DFT results

amorphous SiO2 film surface with an areal OH density of 4.1/nm², bis(ethylbenzene)molybdenum adsorbed on a full inhibitor layer of (dimethylamino)trimethylsilane (bound by SiMe3(NMe2) + H* → SiC3H9* + C2H7N; 2.8 per nm²), less one molecule per cell,, 1.45 nm² cell, gas at 10 Pa by transition-state theory on ωB97M-V//r2SCAN+rVV10 (remark: not checked against measurements; one patch of a glass that a learned potential made; the slab has a lower form; with estimated vibrations) -> log10 of the equilibrium fractional coverage by the intact molecule, ignoring reactions (250 °C) -5.9
bare (110) face of tungsten, bis(ethylcyclopentadienyl)ruthenium adsorbed on a full inhibitor layer of 3-hexyne (bound by hexyne → C6H9* + ½ H2; 3.4 per nm²), 1.48 nm² cell, gas at 10 Pa by transition-state theory on r2SCAN+rVV10 (remark: not checked against measurements; with estimated vibrations) -> log10 of the equilibrium fractional coverage by the intact molecule, ignoring reactions (250 °C) -7.9
bare (0001) face of ruthenium, tetrakis(dimethylamido)hafnium adsorbed on a full inhibitor layer of benzenethiol (bound by PhSH → C6H5* + S* + ½ H2; 1.9 per nm²), less one molecule per cell,, 1.57 nm² cell, gas at 10 Pa by transition-state theory on optB88-vdW//r2SCAN+rVV10 (remark: not checked against measurements; with estimated vibrations) -> log10 of the equilibrium fractional coverage by the intact molecule, ignoring reactions (250 °C) -4.1
bare (0001) face of cobalt, tricarbonyl(trimethylenemethane)ruthenium adsorbed, 0.84 nm² cell, gas at 10 Pa by transition-state theory on r2SCAN+rVV10 (remark: the adsorbed molecule has a nearly broken bond) -> log10 of the equilibrium fractional coverage by the intact molecule, ignoring reactions (250 °C) 0.0
bare TiN(100), RuO4 adsorbed on a full inhibitor layer of HCOOH (bound by HCOOH → CHO2* + ½ H2; 5.6 per nm²), 1.78 nm² cell, gas at 10 Pa by transition-state theory on rev-vdW-DF2//r2SCAN+rVV10 (remark: not checked against measurements; its electronic state is in doubt; the adsorbed precursor is ionized, so this holds only at about one per cell; with estimated vibrations) -> log10 of the equilibrium fractional coverage by the intact molecule, ignoring reactions (250 °C) -5.1
amorphous Si3N4 with 4.3 NH2 and 4.3 NH per nm², 3-hexyne adsorbed, 1.16 nm² cell, gas at 10 Pa by transition-state theory on ωB97M-V//r2SCAN+rVV10 (remark: not checked against measurements; one patch of a glass that a learned potential made; the slab has a lower form) -> log10 of the equilibrium fractional coverage by the intact molecule, ignoring reactions (250 °C) -5.6
bare (110) face of molybdenum, tricarbonyl(2,3-dimethylbutadiene)ruthenium adsorbed, 1.12 nm² cell, gas at 10 Pa by transition-state theory on rev-vdW-DF2//r2SCAN+rVV10 (remark: this method missed its lab check on desorption) -> log10 of the equilibrium fractional coverage by the intact molecule, ignoring reactions (250 °C) 0.0
bare (111) face of copper, tetraisopropoxohafnium adsorbed, 1.48 nm² cell, gas at 10 Pa by transition-state theory on optB88-vdW//r2SCAN+rVV10 (remark: not checked against measurements) -> log10 of the equilibrium fractional coverage by the intact molecule, ignoring reactions (250 °C) -0.2